Calculated properties

rhombohedral KZn4P3 (space group R-3m), Ga-on-Zn substitution (4-fold site), 1/16 substitution
functional: r²SCAN+D4+SOC
remark: doubtful: it includes the strain energy of another functional's geometry
substitution energy: 0.7 eV